Computed values

Bi4 O4 Se1 Te1 [C2/m, monoclinic]
functional: PBE
enthalpy of formation: -0.93 eV atom⁻¹

Al1 Lu1 Nb2 O8 [Cm, monoclinic]
functional: MACE-MPA-0 (machine-learned potential)
lowest optical phonon frequency at Γ (imaginary shown as negative): 87.85 cm⁻¹

N2 O1 Ti1 Zr1 [Cm, monoclinic]
functional: HSE06
computed direct band gap: 2.627 eV

CuAu-ordered GaAlN2
functional: PBEsol
average electron effective mass: 0.25 m_e

Ge1 Hf2 O8 Si1 [I-4, tetragonal]
functional: SevenNet-l3i5+D3(BJ) (machine-learned potential)
second-order elastic constant C44: 77.82 GPa
ν_H: 0.325
aggregate compressional wave velocity V_P: 6.684 km s⁻¹
shear sound speed (polycrystalline): 3.404 km s⁻¹
Θ_D (elastic): 526.0 K

rock-salt titanium nitride, +2% equibiaxial strain in (110)
functional: LDA
N(E) within ~0.2 eV of E_F: 0.423 states/eV per atom
⟨v_F⟩: 6.968 10⁵ m/s

zinc-blende aluminum phosphide
functional: GW (G₀W₀@PBE)
computed direct band gap: 3.993 eV
experiment: smallest direct gap = 3.55 eV (300 K)

Mo1 O8 Ta1 V1 [Cm, monoclinic], -1% uniaxial strain parallel to [001]
functional: HSE06
computed E_g: 2.31 eV